Calculated properties

When an O atom (neighbours Ga at 1.87 Å (which has 4 O), Ga at 1.90 Å (5 O), Zn at 2.00 Å (4 O)) in a-In–Ga–Zn–O with cation ratio In:Ga:Zn = 1:4:1 (quenched sample no. 4, free of defects, convolved with a 1 eV broadening function, energies calibrated on the observed peak of ZnO) is calculated with LAK with a full core hole on r2SCAN geometries (remark: such values missed their lab check; a learned potential made the glass), the onset energy of the oxygen K-edge NEXAFS spectrum at the 0.25 Mb level is 532.70 eV, the O K-edge XAS centroid (528–548 eV) is 538.62 eV, the energy position of peak 1 of 3 in the O K-edge X-ray absorption near-edge structure is 534.2 eV, the energy of the 2nd of 3 maxima in the oxygen K-edge X-ray absorption spectrum is 538.6 eV and the O K-edge photoabsorption peak location (no. 3 of 3) is 545.3 eV.
When gaseous c-C4F6 (name: hexafluorocyclobutene) is calculated with G0W0@ωB97X-D3(BJ)//ωB97X-D3(BJ), the ionization energy of occupied level 1, counted from the highest, degenerate levels grouped is 11.7 eV, the ionization energy of occupied level 2, counted from the highest, degenerate levels grouped is 12.7 eV, the ionization energy of occupied level 3, counted from the highest, degenerate levels grouped is 14.7 eV, the ionization energy of occupied level 4, counted from the highest, degenerate levels grouped is 15.4 eV, the ionization energy of occupied level 5, counted from the highest, degenerate levels grouped is 15.6 eV and the ionization energy of occupied level 6, counted from the highest, degenerate levels grouped is 16.1 eV.
When Zn on Y's site in cubic Y2O3 (Ia-3) (charge 0, spin 1/2, on the Y site with 6 O at a mean 2.28 Å, about C1 symmetry, nucleus: Y with 6 O at 2.25 to 2.29 Å, 2.26 Å from the atom with the most spin) is calculated with DD-PBE0 on HSE06 geometries (remark: a lower, rearranged state exists; the isotropic part lacks core polarization), the ⁸⁹Y isotropic hyperfine coupling constant is 8.26 MHz and the anisotropic ⁸⁹Y hyperfine parameter b (A∥ = a + 2b) is 0.18 MHz.
We ran HSE06 on r2SCAN geometries on an O atom (bonded to 3 Ga; 3.62 Å from the defect) at an O vacancy holding one H (charge +1; as H on metal; the missing O was bonded to 1 In, 1 Ga and 1 Zn; nearest metals Ga at 1.8 Å, Zn at 2.3 Å, In at 2.6 Å, Ga at 3.2 Å and Zn at 3.3 Å) in a-In–Ga–Zn–O with cation ratio In:Ga:Zn = 1:2:1 (remark: such values missed their lab check; a learned potential made the glass) and found that its oxygen-17 quadrupolar coupling C_Q is 5.22 MHz.
We ran DD-PBE0 on HSE06 geometries on a Ni-for-Zn substitution in wurtzite zinc(II) oxide (charge 0, spin 1, about Cs symmetry, nucleus: O with 1 Ni at 1.97 Å and 3 Zn at 1.97 to 1.98 Å, 1.97 Å from the atom with the most spin) and found that its ¹⁷O A_iso is -18.9 MHz, its axial component of the ¹⁷O hyperfine tensor, (A∥ − A_iso)/2 is -5.13 MHz, its e²qQ/h for ¹⁷O is -0.33 MHz and its Voronoi atomic spin population ρ is 0.055 electrons.
We ran RPBE on rescaled r2SCAN geometries on ditantalum nitride (Ta2N) (P-3m1, No. 164) (remark: not checked against measurements) and found that its bulk ballistic conductance per unit area along [10-10] at 300 K is 0.682 ×10¹⁵ S/m².
We ran optB88-vdW//rev-vdW-DF2 on O3 adsorbed on Ir(111) precovered with 2.9 PF3 per nm² (1.03 nm² cell) (remark: the same calculation in rev-vdW-DF2 missed its lab check on clean surfaces; a stray imaginary mode, so a lower structure may lie near; an adsorbed state may be short-lived; it may split as it lands) and found that its chemisorption or physisorption energy (negative if bound) is -2.78 eV and its change in adsorption energy relative to the clean surface (positive = weaker binding) is -0.05 eV.
When an H atom (neighbours Ga at 1.60 Å (which has 4 O); nearest O at 2.34 and 2.55 Å) at interstitial H (charge -1; as H on metal; nearest metals Ga at 1.6 Å, Ga at 2.9 Å, In at 2.9 Å, In at 3.0 Å and Ga at 3.2 Å) in amorphous In-Ga oxide (In:Ga = 3:1) is calculated with HSE06 on r2SCAN geometries (remark: such values missed their lab check, which had only other elements; a learned potential made the glass; usually not the lowest form at this charge), the ²H quadrupole coupling constant C_Q is 0.059 MHz and the quadrupolar asymmetry parameter ηQ is 0.07.
When the reactant complex of the gas-phase abstraction Hf(N(CH3)2)3Cp + H → Hf(CH3NCH2)(N(CH3)2)2Cp + H2 (calculated as a doublet) is calculated with PW6B95-D3(BJ)//ωB97X-D3(BJ) (remark: not checked against measurements), the H − H(separated reactants) at 298 K is -42.6 kJ/mol.
We ran GGA-PBEsol on a Re–vacancy defect pair (Re_i–V_Co) in cobalt disilicide (CoSi2) (Fm-3m, No. 225) (in a hole beside the vacant site) (remark: not checked against measurements) and found that its E_f − E_f(Re_Co) is -0.20 eV, its formation energy relative to the most stable Re site in the extreme Co-rich limit, where a native defect has zero formation energy is 0.99 eV, its formation energy relative to the most stable Re site in the extreme Si-rich limit, where a native defect has zero formation energy is 0.14 eV and its formation energy relative to the most stable Re site, at the midpoint of the chemical potential range is 0.57 eV.
When an O atom (bonded to 1 In and 3 Zn; 3.51 Å from the defect) at an O vacancy holding one H (charge +1; as H on metal; the missing O was bonded to 2 In and 1 Zn; nearest metals Zn at 2.0 Å, In at 2.1 Å, In at 2.5 Å, Zn at 2.8 Å and Zn at 3.2 Å) in amorphous oxide of In and Zn in the atomic ratio 1:5 is calculated with HSE06 on r2SCAN geometries (remark: such values missed their lab check; a learned potential made the glass), the oxygen-17 quadrupolar coupling C_Q is -2.53 MHz.
When a C–Se defect pair (C_S–Se_S) in 2H-molybdenum(IV) sulfide (P6_3/mmc, No. 194) (2H polytype, at the measured lattice, charge 0, atom: Mo with 1 C at 2.02 Å, 4 S at 2.40 to 2.41 Å and 1 Se at 2.55 Å, 2.0 Å from the defect) is calculated with r2SCAN ΔSCF (remark: such values missed their lab check, which had only other elements), the Mo 3d core-level shift relative to the perfect crystal is -0.22 eV, the Mo 3d initial-state CLS vs. defect-free bulk is -0.24 eV and the final-state relaxation contribution to the Mo 3d BE shift from the perfect-lattice value is 0.02 eV.
When the reaction GeCl2(g) + Cl* → GeCl3* (insertion in a surface bond) at a surface Sn atom next to Ge on Cl-covered Ge(001)-2×1 (2.56 nm² cell) is calculated with r2SCAN+rVV10, the R(Ge-Sn) in the transition-state geometry, new bond is 2.77 Å, the R(Ge-Cl) in the transition-state geometry, new bond is 2.43 Å, the R(Sn-Cl) in the transition-state geometry, bond broken is 2.66 Å and the νi(TS), lower bound is 76 cm^-1.
When the reaction 2 Ni(iPr-dad)2(g) + 3/2 SiHCl3(g) → Ni2Si(s) + 2 iPr-dad(g) + 1/2 SiCl4(g) + 2 CH3CHCH2(g) + 2 CH2CCH2(g) + 4 HCN(g) + 7/2 H2(g) + 5/2 HCl(g) (iPr-dad: 1,4-diisopropyl-1,4-diazabutadiene) is calculated with optB88-vdW//rev-vdW-DF2 (remark: this method missed its lab check, putting depositions too far uphill), the reaction energy (electronic) is 13.36 eV, the ΔrG at 200 °C, pi = 1 bar for every gas is 1.64 eV, the ΔrG at 300 °C, pi = 1 bar for every gas is -0.46 eV and the ΔrG at 400 °C, pi = 1 bar for every gas is -2.55 eV.
We ran RPBE//rev-vdW-DF2 on the SiH3* → SiH2* + H* elementary reaction on Si-terminated IrSi ((011) facet, axes b < a < c) with an Si precoverage of 15.3 per nm² (surface cell area 1.57 nm²) (remark: the layer is metastable) and found that its intrinsic activation energy of the surface step, from the adsorbed reactant is 0.91 eV.
When a Ga–Si defect pair (Ga_Al–Si_Al) in α-aluminium oxide (charge +1, C1 symmetry, atom: the defect's Si, with 6 O as neighbours) is calculated with r²SCAN, the Einstein wavenumber ν̃_E in the stiffest direction with the remaining atoms held fixed is 537 cm^-1, the Einstein wavenumber along the intermediate principal axis (all other atoms fixed) is 525 cm^-1 and the ν̃_E (softest axis, all other atoms fixed) is 505 cm^-1.
When the band of the umbrella of CH3 bonded to C (one mode per cell) at the reacting site after the step N-H* + Si(nPr)(OMe)3 → N-Si(nPr)(OMe)2* + MeOH on β-Si3N4(0001) with 6.0 NH2 and 6.0 NH per nm² (1.5 nm² cell) is calculated with rev-vdW-DF2 (remark: such values missed their lab check in r2SCAN+rVV10; the product may have lower forms), the harmonic frequency is 1354 cm^-1.
We ran r²SCAN on antipolar o-Hf0.5Zr0.5O2 (Pbca) doped with 6.25 cat.% Al and with H on 3.12% of the anion sites (zero stress, one Hf15Zr15Al2O62H2 special quasirandom structure (SQS)) (remark: not checked against measurements) and found that its shortest cell edge in the pseudocubic setting is 5.008 Å, its intermediate edge length of the pseudocubic cell is 5.044 Å and its longest pseudocubic lattice parameter is 5.215 Å.
When rutile-phase TiO2 containing 2 La and 1 W in place of Ti atoms per 16 formula units (most stable of the configurations considered, sp. gr. P1, a ≤ b (ideal rutile axes), single domain at 0 K, cell fixed at its stress-free shape and volume) is calculated with DFT-LDA (remark: the same calculation in r2SCAN+rVV10 missed its lab check; the rutile cell is partly reconstructed; the rutile cell can't hold a distortion that may lower it; the cell is polar, so this may be a frozen ferroelectric's response; undoped rutile TiO2 comes out much too soft), the lowest principal static k-value is 29.8, the intermediate principal component of the diagonalized static dielectric tensor is 57.4 and the static relative permittivity εr (maximum principal value) is 69.4.
When NH2O⁻ attack on a SiH3-GeH3 cluster representing SiGe with Si–Ge bond rupture in aqueous medium (3 additional explicit water molecules, 1 M etchant, associative mechanism) is calculated with ωB97M-V/SMD//B3LYP-D4 (remark: this method missed its lab check), the ΔG(separated reactants → reactant complex) at 25 °C is 28.3 kJ/mol, the ΔG_TS1 relative to the sum of the isolated reactants (Si–O bond making, T = 25 °C) is 32.3 kJ/mol, the free energy of intermediate 1 (adduct) at 25 °C with respect to the separated reactants is 1.8 kJ/mol, the G_rel of intermediate 2 after bond scission and attachment of a new group to the center (25 °C, reference: separated reactants) is 2.6 kJ/mol, the Gibbs free energy change at 25 °C from the isolated reactants to the third transition state (transfer of hydrogen) is 44.4 kJ/mol and the relative free energy of the product complex (PC) at 25 °C, with the sum of the isolated reactants set to zero is -67.0 kJ/mol.
When the gas-phase protolysis BBr2F + HF → BBrF2 + HBr is calculated with transition-state theory with Eckart tunneling on CCSD(T)//ωB97X-D3(BJ) (remark: the same calculation in ωB97M-V missed its lab check on rates; its basis overbinds saddles with such heavy atoms, so the barrier is probably too low), the log10(k∞/cm³ molecule⁻¹ s⁻¹) at 100 °C is -20.9, the log10(k∞/cm³ molecule⁻¹ s⁻¹) at 200 °C is -19.2, the log10(k∞/cm³ molecule⁻¹ s⁻¹) at 300 °C is -18.1 and the log10(k∞/cm³ molecule⁻¹ s⁻¹) at 400 °C is -17.3.
We ran harmonic transition-state theory on RPBE//rev-vdW-DF2 on the reaction Al(N(CH3)2)2Cl* → Al(N(CH3)2)2* + Cl* on Al/Ru-terminated RuAl(110) and found that its log10 of the forward rate constant in s⁻¹ at 200 °C is 8.0, its log10 of the forward rate constant in s⁻¹ at 300 °C is 8.9, its log10 of the forward rate constant in s⁻¹ at 400 °C is 9.6, its log10 of the reverse rate constant in s⁻¹ at 300 °C, per site at unit coverages is 13.1 and its log₁₀ of the surface reaction probability per collision from the gas phase at 300 °C is -1.4.
We ran G0W0@ωB97X-D3(BJ)//ωB97X-D3(BJ) on gaseous GaMe2(SMe) (name: (methanethiolato)dimethylgallium) (remark: not checked against measurements) and found that its ionization energy of occupied level 8, counted from the highest, degenerate levels grouped is 22.0 eV, its ionization energy of occupied level 9, counted from the highest, degenerate levels grouped is 23.9 eV and its ionization energy of occupied level 10, counted from the highest, degenerate levels grouped is 25.7 eV.
We ran HSE on Be on Al's site in Al7BN8 (Cm) (an ordered alloy, on the 4b site with 4 N neighbours at a mean 1.90 Å, with the pure elements as reservoirs) (remark: not checked against measurements) and found that its defect formation energy E^f for a mid-gap Fermi level is 1.66 eV, its thermodynamically stable charge state at EF = E_VBM + Eg/2 is -1 e, its formation energy in the +2 charge state with the Fermi level at the valence band maximum is -0.17 eV, its formation energy in the +1 charge state with the Fermi level at the valence band maximum is 0.56 eV and its formation energy in the -1 charge state with the Fermi level at the valence band maximum is 4.18 eV.